First-principles data

* a 4-atom Pd cluster on Ta(110), lowest flat-lying form: r²SCAN+rVV10 minimum intra-cluster Pd-Pd bond length 2.83 angstrom, shortest distance to a surface Ta atom 2.57 angstrom, net Bader charge of the cluster -2.85 e, Hirshfeld-partitioned net spin moment on the supported cluster 0.0 μB, adhesion energy from a single-point free-cluster reference at the supported geometry (positive if bound) 18.93 eV
* Pd_5 on clean Ti-terminated TiN(111), lowest flat-lying form: DFT (PBEsol) (remark: includes a change of the slab's own moment; the slab's magnetism may be an artefact) minimum intra-cluster Pd-Pd bond length 2.82 angstrom, shortest distance to a surface Ti atom 2.51 angstrom, net Bader charge of the cluster -3.79 e, Hirshfeld-partitioned net spin moment on the supported cluster 0.0 μB, adhesion energy from a single-point free-cluster reference at the supported geometry (positive if bound) 18.61 eV